- cell of 16 MgO formula units in the NaCl structure with 2 Be substituting for Mg, one quasi-random cell, (001) film at 0% biaxial strain, space group Cm: r2SCAN+rVV10 (remark: not checked against measurements) mean bond distance around Be 1.627 Å, shortest Be bond length 1.595 Å, ECoN(Be) 3, maximum Be displacement from the ideal position 0.78 Å, mean bond distance around Mg 2.083 Å, shortest Mg bond length 1.988 Å
- rock-salt MgO with 4 Be for Mg in 16 formula units, one quasi-random cell, (001) film at +2% biaxial strain, space group P1: r2SCAN+rVV10 (remark: not checked against measurements) mean bond distance around Be 1.597 Å, shortest Be bond length 1.549 Å, ECoN(Be) 3, maximum Be displacement from the ideal position 0.98 Å, mean bond distance around Mg 2.091 Å, shortest Mg bond length 1.973 Å
- rock-salt MgO with 12 Be for Mg in 16 formula units, lowest arrangement found, stress-free, space group I4132: r2SCAN+rVV10 (remark: not checked against measurements; the rock-salt cell is probably only metastable; the structure is a saddle, not a minimum) mean bond distance around Be 1.840 Å, shortest Be bond length 1.789 Å, ECoN(Be) 5.7, maximum Be displacement from the ideal position 0.10 Å, mean bond distance around Mg 1.996 Å, shortest Mg bond length 1.996 Å
- Be-doped brookite TiO2 (1 Be on Ti sites and 1 oxygen vacancy per 8 f.u.), stress-free P1 structure, lowest-energy arrangement identified: r2SCAN+rVV10 (remark: not checked against measurements; the brookite cell is partly reconstructed; the brookite cell's phonons weren't tested) mean bond distance around Be 1.652 Å, ECoN(Be) 3.6, mean bond distance around Ti 1.916 Å, ECoN(Ti) 5.2